{"formula": "NiAs-type titanium monoselenide", "case": "-1% biaxial strain in the (11-20) plane", "xc": "PET-MAD-S 1.6 (machine-learned potential)", "remark": "without LO-TO splitting", "highest zone-center phonon frequency [cm⁻¹]": 285}